Simulation summary

Crystal & Symmetry & Case & Theory & Result \\
\hline
IrCo2Ni & - & (100)-cut slab, about 10 Å thick ({100} on the underlying tetragonal axes), with Rh for the outermost Co & PBE & total magnetic moment per atom 1.1 Bohr magnetons per atom \\
HfZr2S6 & C2/m & 2D sheet, 2 layers & rev-vdW-DF2 & E_vac − E_VBM 6.7 eV \\